First-principles data

When a rutile TiO$_2$/ZrO$_2$ (001) superlattice (3 and 1 cation planes in turn, stress-free, space group Imma) is calculated with DD-PBE0 on r2SCAN+rVV10 geometries (remark: not checked against measurements), the computed band gap is 3.5 eV.
When a 6-atom Cu nanocluster on OH- and H-functionalized Si(100)-(2×1) (one of each per dimer, all OH along one edge of the row) (lowest-energy structure found, unreacted with the surface) is calculated with rev-vdW-DF2 (remark: the same calculation in r2SCAN+rVV10 missed its lab check; an atom lies within the surface; includes the cost of raising sunken adatoms to the surface; rests on an intact structure that is metastable against reacting with the surface), the binding energy per atom against isolated adatoms (positive if bound) is 0.67 eV and the energy to detach one atom as an isolated adatom is 0.87 eV.
We ran transition-state theory on HSE06-D3(BJ)//r2SCAN+rVV10 on the reaction Si-H* + HfCl4 → Si-HfCl3* + HCl on H/4H-SiC(0001) (one H on every first-layer Si) (0.98 nm² supercell, gas pressure 10 Pa) (remark: r2SCAN+rVV10 missed its lab check on sticking probabilities; on the hexagonally stacked one of this polytype's two terraces; with estimated vibrations) and found that its log10 of the rate constant of the reaction from the adsorbed state in s⁻¹ (250 °C) is -13.1.
We ran RPBE at r2SCAN's lattice on the $\mathrm{N_{i}}$ defect in monoclinic HfO$_2$ [P2$_1$/c] (charge 0, at a 3-fold site of O, C1 symmetry, local vibrational mode: the only one, mainly a stretch of O-N) (remark: its lab check passed, but had no case like this) and found that its harmonic wavenumber is 967 cm-1.
When the reaction Hf-O + H2O → Hf-OH + H-O of one molecule with one Hf-O bond in vitreous Hf$_2$Si$_2$O$_5$N$_2$ (breaking one 2.21 Å bond, chosen for its low saddle-point energy, between an attacked Hf with 6 O ligands and a leaving O linking 3 Hf at 99° and 137° to the bond) is calculated with transition-state theory on r2SCAN+rVV10 (remark: not checked against measurements; a learned potential made the glass; other bonds change too; the attacked bond doesn't fully break; no tunnelling or back reaction), the log10 of the prefactor in s⁻¹ (including the zero-point term, 25 °C) is 14.6, the log10 of the prefactor in s⁻¹ (including the zero-point term, 400 °C) is 13.8 and the log10 of the prefactor in s⁻¹ (including the zero-point term, 900 °C) is 13.6.
When the band of the O-H stretch of hydrogen-bonded OH bonded to Si (the higher in wavenumber of 2 such; one mode per cell) at the reacting site before the step O-SiHCl2* + H2O → O-SiHCl(OH)* + HCl (earlier: SiHCl3 binds at O-H and loses Cl as HCl) on a-SiO$_2$ terminated by OH at an areal density of 4.1 nm⁻² (1.5 nm² per periodic cell) is calculated with r2SCAN+rVV10 (remark: such values missed their lab check in r2SCAN+rVV10; one small patch, and a learned potential made the glass; rough for a hydrogen-bonded group), the anharmonic wavenumber (Morse estimate) is 3332 cm-1.
When the reaction MoCl5 → MoCl4* + Cl* at a full inhibitor layer of butanethiol (bound by BuSH + OH* → C4H9S* + H2O; 4.1 per nm²) on amorphous MoO3 with 4.1 OH per nm² (a model of molybdenum's native oxide) (1.46 nm² cell, gas at 10 Pa) is calculated with transition-state theory on r2SCAN+rVV10 (remark: not checked against measurements; a product has no bond to the surface, and might desorb; a surface atom is drawn up, over an unknown barrier; includes a rearrangement of the surface; may be too low, as electrons probably enter the slab's coarsely sampled conduction band; no saddle was found; one patch of a glass that a learned potential made; other bonds change too; the product can fall back, so it assumes a further step that takes 1 s; the products lie above the transition state; with estimated vibrations), the log10 of the net rate per site in s⁻¹, ignoring competing reactions (250 °C) is -8.9, the log10 of the net rate per site in s⁻¹, ignoring competing reactions (400 °C) is -9.9 and the log10 of the net rate per site in s⁻¹, ignoring competing reactions (550 °C) is -10.6.
When defect complex of an oxygen vacancy and an added nitrogen atom near the a-SiO$_2$/a-InGaZnO$_4$ heterointerface (a-InGaZnO$_4$ side of interface 1, d = 1.3 Å) is calculated with HISS (remark: one site in one model; the passivant doesn't stay bonded at the defect; includes a wider rearrangement of the stack; the same calculation in HSE06 missed its lab check), the transition level above valence band of amorphous InGaZnO4 (+3/0) is 2.13 eV.